According to DFT-r2SCAN, Zr<sub>3</sub>Ac<sub>2</sub>O<sub>9</sub> (Pmma) (remark: without LO-TO splitting) has a maximum zone-center phonon frequency (no LO-TO splitting) of 803 cm^-1.